* monoclinic SrGaNbO5 (C2/c, #15): r2SCAN shifted to the HSE06 gap refractive index at 589 nm (along b) 2.01, refractive index at 589 nm (nearly perpendicular to the bc plane) 2.03, refractive index at 589 nm (at 5° from c) 2.06
* orthorhombic NbNi4B2 (Cmmm, #65): r2SCAN meta-GGA permittivity at 633 nm (ε1) -8.2, permittivity at 633 nm (ε2) 25
* orthorhombic LaYGa2 (Amm2, #38): r2SCAN meta-GGA elastic constant (C11) 110 GPa, elastic constant (C12) 37.3 GPa, elastic constant (C13) 33.4 GPa, elastic constant (C22) 102 GPa, elastic constant (C23) 39.0 GPa, elastic constant (C33) 90.9 GPa
* W5N6 (P63/mcm): r2SCAN meta-GGA mean Bader charge (W) 1.75 e, mean Bader charge (N) -1.46 e